{"formula": "Mg3Y3PdCuGa", "sg": "P-6", "xc": "LDA", "remark": "doubtful: it includes the strain energy of another functional's geometry", "enthalpy of formation [eV atom⁻¹]": -0.5}
{"formula": "Ta6Nb", "sg": "R-3", "xc": "HSE06", "remark": "doubtful: it includes the strain energy of another functional's geometry", "enthalpy of formation [eV atom⁻¹]": 0.0}
{"formula": "orthorhombic ordered Hf0.5Ti0.5S2", "sg": "Imma, orthorhombic", "xc": "WC", "remark": "doubtful: it includes the strain energy of another functional's geometry", "enthalpy of formation [eV atom⁻¹]": -1.5}
{"formula": "tetragonal Sc4Rh8TlInAl2", "sg": "I4/mmm, tetragonal", "xc": "r2SCAN", "enthalpy of formation [eV atom⁻¹]": -1.0}
{"formula": "La3LuTe2SeS", "sg": "Pm", "xc": "PET-OMAD-S (machine-learned potential)", "enthalpy of formation [eV atom⁻¹]": -1.6}
{"formula": "monoclinic Sb6S4Te5", "sg": "Cm, monoclinic", "xc": "r2SCAN+rVV10+SOC", "remark": "doubtful: it includes the strain energy of another functional's geometry", "enthalpy of formation [eV atom⁻¹]": -0.2}
{"formula": "monoclinic Sc6Te3SeS2", "sg": "C2/m, monoclinic", "xc": "HSE06", "remark": "doubtful: it includes the strain energy of another functional's geometry", "enthalpy of formation [eV atom⁻¹]": -1.6}
{"formula": "trigonal InGa3N2As2", "sg": "P3m1, trigonal", "xc": "HSE06", "remark": "doubtful: it includes the strain energy of another functional's geometry", "enthalpy of formation [eV atom⁻¹]": 0.0}